Calculated properties

Task: estimate the r²SCAN+rVV10 result for m-HfO2(-111), initially bare, θ(HF) = 3.1 nm⁻² (in-plane supercell area: 1.31 nm2) (remark: a rebuilt layer, which a real surface needn't reach).
Answer: HOMO level of the slab relative to vacuum -7.22 eV and lowest unoccupied state of the slab, referenced to the vacuum level -2.76 eV

Q: What does r²SCAN on PBEsol geometries give for H atoms randomly occupying interstitial sites in CoSi (P2_13, cubic) (3.1 for every 100 atomic sites of the perfect crystal)?
A: The DOS at EF is 0.15 states/(eV atom).

Task: estimate the PBEsol on HSE06 geometries result for a complex of a native C interstitial and a P-for-Si substitution in 4H-CSi (at the h site of the Si sublattice in 4H, +1 charge state, total spin 1, near-Cs symmetry).
Answer: N↑ − N↓ summed over all C atoms 1.58 electrons, N↑ − N↓ summed over all P atoms 0.09 electrons and N↑ − N↓ summed over all Si atoms 0.33 electrons

Q: What does r²SCAN molecular dynamics give for the As knock-on in AsGa (F-43m, cubic) (PKA coordinated by 4 Ga, 144-atom supercell, 0 K, recoil direction [0.32 -0.48 1], 26° from the direction to a bonded neighbor, impact parameter 1.1 Å with the Ga atom 2.2 Å ahead)?
A: The maximum kinetic energy of any atom other than the PKA at a recoil energy of 17.2 eV is 6.9 eV.

Q: What does r²SCAN-D4//ωB97X-D3(BJ) give for the gas-phase dissociative electron attachment e⁻ + LaCp3 → LaCp2⁻ + Cp (remark: not checked against measurements; a ground state's spin is unsure)?
A: The thermodynamic threshold (T = 0 K) is 3.45 eV.

Q: What does r²SCAN + transition-state theory with r²SCAN vibrations give for Ru2Si (Pnma, orthorhombic) (0.2 at% Ru above stoichiometry) (remark: this method missed its lab check on diffusion in compounds; a lower path may exist)?
A: The activation energy for net-transport (non-tracer) diffusion of whole formula units along the a axis at 300 °C is 4.64 eV, the log10[Df.u. (cm² s⁻¹)] for net mass transport, not tracer diffusion, at 100 °C, ∥ a is -59.4, the log10[Df.u. (cm² s⁻¹)] for net mass transport, not tracer diffusion, at 300 °C, ∥ a is -38.1, the log10[Df.u. (cm² s⁻¹)] for net mass transport, not tracer diffusion, at 400 °C, ∥ a is -32.0, the pre-exponential D0 of the net-transport diffusivity of entire formula units in the a direction (not a tracer diffusivity) is 500 cm²/s and the Va of Df.u. parallel to the a-axis (net-transport diffusivity of whole formula units, not tracer) is 0.53 atomic volumes.

Task: estimate the optB88-vdW//r²SCAN+rVV10 result for PH3 adsorbed on amorphous SiO2 after drying, with exposed, strained Si and a free OH coverage of 1.4 per nm² (1.45 nm² periodic slab model) (remark: not checked against measurements; one patch of a glass that a learned potential made; the slab has a lower form).
Answer: molecular adsorption energy (negative if bound) -0.68 eV

Q: What does r²SCAN + Boltzmann transport give for fluorite-type CoSi2(111) (Si termination) annealed after random deposition of 4.1 oxygen atoms per nm² (avg. of 2 samples in a 147 Å² surface cell, top layer to next (Co) layer 0.77 Å as cut) (remark: this method missed its lab check on pure metals)?
A: The surface diffuseness 1 − p (0 = fully specular) is 0.791 and the thickness-normalized surface resistivity contribution, Δρ·t per surface, thick film is 14.93 μΩ cm nm.

Q: What does r2SCAN meta-GGA give for an O atom (bonded to 2 Ga and 2 Zn; 3.20 Å from the defect) at an O vacancy (charge 0; the missing O was bonded to 2 In, 1 Ga and 1 Zn; nearest metals Zn at 1.5 Å, In at 1.9 Å, Ga at 2.1 Å, In at 3.0 Å and Ga at 3.6 Å) in a-InGaZnO4 cooled at a rate of 3 × 10¹² K/s (remark: such values missed their lab check; a learned potential made the glass; includes a lasting rearrangement of the glass)?
A: The ¹⁷O C_Q is 3.16 MHz and the quadrupolar asymmetry parameter ηQ is 0.89.

Task: estimate the r²SCAN + T-matrix and Boltzmann transport result for an In-for-Ga substitution in GaSb (neutral defects at 1e20 cm⁻³) (remark: this method missed its lab check).
Answer: mean rate of pure mass-difference scattering of phonons by defects at 0.5 THz 0.0084 ns⁻¹, mean rate of pure mass-difference scattering of phonons by defects at 1 THz 0.24 ns⁻¹, mean rate of pure mass-difference scattering of phonons by defects at 1.5 THz 5.3 ns⁻¹, mean rate of pure mass-difference scattering of phonons by defects at 2 THz 6.3 ns⁻¹ and mean rate of pure mass-difference scattering of phonons by defects at 3 THz 0.83 ns⁻¹

Task: estimate the PBE0-D3(BJ)//ωB97X-D3(BJ) result for the gas-phase dissociative electron attachment e⁻ + EtSH → CH3CH2S + H⁻ (parent molecule: ethanethiol) (remark: not checked against measurements).
Answer: thermodynamic threshold (T = 0 K) 2.97 eV

Task: estimate the r2SCAN meta-GGA result for an O atom (bonded to 1 In and 3 Zn; 3.29 Å from the defect) at interstitial H (charge -1; as a hydroxyl; nearest metals Zn at 2.4 Å, In at 2.6 Å, In at 2.8 Å, In at 2.9 Å and In at 3.1 Å) in amorphous In-Ga-Zn oxide (In:Ga:Zn = 5:1:6) (remark: not checked against measurements; a learned potential made the glass; metals trap two of the electrons, and in HSE06 such forms are almost never as stable as charge +1; includes a lasting rearrangement of the glass; without the cell's charged background, about 0.2 eV higher per unit of positive charge; with the core hole its sign may differ).
Answer: ΔEB(O 1s, initial state) with respect to the pristine-film O average 0.38 eV and O 1s binding energy shift in the initial-state approximation, relative to the same atom without the defect 0.41 eV

Task: estimate the B2GP-PLYP-D3(BJ)//ωB97X-D3(BJ) result for gaseous FeO(OH)2⁻ (sextet, anion of: dihydroxooxoiron).
Answer: electronic energy difference E(quartet) − E(sextet) 0.92 eV

Q: What does transition-state theory on optB88-vdW//r²SCAN+rVV10 give for the reaction HfCp(NMe2)3 → Hf(C5H5)(NMe2)2* + NMe2* (HfCp(NMe2)3 = (cyclopentadienyl)tris(dimethylamido)hafnium) at a full inhibitor layer of 3-hexyne (bound by hexyne → C6H9* + ½ H2; 2.7 per nm²) on clean copper (111) surface (1.48 nm² periodic slab, gas held at 10 Pa) (remark: not checked against measurements; from a constrained structure, not a true saddle; with estimated vibrations)?
A: The log10 of the first-order rate constant for reaction of the adsorbed species, in s⁻¹, at 250 °C is -17.6.

Q: What does GGA-PBEsol give for the band of the rock of CH3 bonded to Si (the highest in wavenumber of 3 such; 3 modes per cell) at the reacting site after the step Si-H* + SiMe3(NMe2) → Si-SiMe3* + HNMe2 on (110) face of silicon with one hydrogen atom chemisorbed on each outermost atom (slab model with a cell area of 1.3 nm²) (remark: the product may have lower forms)?
A: The intensity-weighted ⟨ν̃_harm⟩ is 818 1/cm.

Task: estimate the scalar-relativistic r²SCAN result for an isolated pair of neutral Rb and Cs atoms (lowest electronic state found, positive if the Cs end is positive).
Answer: μ at 1.4 Å separation -0.11 D, μ at 1.5 Å separation -0.95 D, μ at 1.6 Å separation -1.15 D, μ at 1.8 Å separation -0.19 D, μ at 2 Å separation 0.37 D and μ at 2.2 Å separation 0.74 D

Q: What does transition-state theory on rev-vdW-DF2//r²SCAN+rVV10 give for MoF6 adsorbed on a full inhibitor layer of aniline (bound by aniline → C6H6N* + ½ H2; 2.0 per nm²) on clean tungsten (110) surface (1.48 nm² periodic slab model) (remark: not checked against measurements; with estimated vibrations)?
A: The kB T² d ln k_des/dT for molecular desorption at 400 °C is 3.53 eV, the log10(k_des/s⁻¹) for molecular desorption at 250 °C is -17.5, the log10(k_des/s⁻¹) for molecular desorption at 400 °C is -9.9 and the log10(k_des/s⁻¹) for molecular desorption at 550 °C is -5.1.

Task: estimate the r²SCAN-D4/SMD//B3LYP-D4 with no outer waters result for the aqueous conversion of [Mn(C2H4O7P2)(H2O)4]²⁻ (octahedral, sextet, ligand bound by 2 phosphoryl O, protonated at alcohol O) to [Mn(C2H4O7P2)(H2O)3]²⁻ (trigonal bipyramidal, sextet, ligand bound by 2 phosphoryl O, protonated at alcohol O) (balanced by liquid water; ligand, in any protonation state: 1-hydroxyethane-1,1-diphosphonate) (remark: not checked against measurements).
Answer: standard Gibbs energy change (ΔG°, 25 °C) 8.1 kJ/mol

Q: What does LAK on r²SCAN geometries give for an O atom (bonded to 3 In and 1 Zn at 2.00 to 2.23 Å) in amorphous In-Zn mixed oxide with a molar In-to-Zn ratio of 1:1 (pristine, quenched model 1) (remark: such values missed their lab check; a learned potential made the glass)?
A: The ¹⁷O C_Q is -1.85 MHz.

Task: estimate the PBEsol + Kubo-Greenwood result for antisite mixing between the sublattices of NiSi (Pnma, orthorhombic) (direction-averaged, atomic motion neglected, long-range order 0.50, ordered limit 1, random limit 0) (remark: not checked against measurements; the lattice partly rebuilt itself on relaxing; a cell changed shape, which a film might not allow).
Answer: electrical resistivity in the T → 0 limit 153 uOhm cm

Task: estimate the PBE0-D3(BJ)//ωB97X-D3(BJ) result for the gas-phase ion-pair formation e⁻ + Hf(OtBu)3 → Hf(OtBu)2⁺ + OtBu⁻ + e⁻ (remark: not checked against measurements).
Answer: thermodynamic threshold (T = 0 K) 9.01 eV

Q: What does rev-vdW-DF2 give for fluorite-type H2Sc?
A: The minimum H-H distance is 2.378 Å, the minimum H-Sc distance is 2.059 Å and the minimum Sc-Sc distance is 3.363 Å.

Task: estimate the r²SCAN+rVV10 result for a shorted capacitor of tetragonal (P4mm) KNbO3 (001) between Rh(001) electrodes (17 cation planes thick, ending in KO, fcc Rh strained to fit the film, abrupt single-domain model, planes counted from the interface that the polarization points away from) (remark: not checked against measurements).
Answer: mean QTAIM charge of the cations in cation plane 13 0.83 e, mean QTAIM charge of the cations in cation plane 14 2.86 e, mean QTAIM charge of the cations in cation plane 15 0.83 e, mean QTAIM charge of the cations in cation plane 16 2.81 e and mean QTAIM charge of the cations in cation plane 17 0.78 e

Task: estimate the LAK + Boltzmann transport with a constant mean free path result for Mg3Ir (P63cm) (r2SCAN structure) (remark: not checked against measurements).
Answer: transverse orbital magnetoresistance Δρ/ρ at Bλ = 100 T nm (averaged over three axes) 8.5 %, transverse orbital magnetoresistance Δρ/ρ at Bλ = 1000 T nm (averaged over three axes) 110 %, longitudinal orbital magnetoresistance Δρ/ρ at Bℓ = 100 T nm, averaged over three axes 3.3 % and longitudinal orbital magnetoresistance Δρ/ρ at Bℓ = 1000 T nm, averaged over three axes 33 %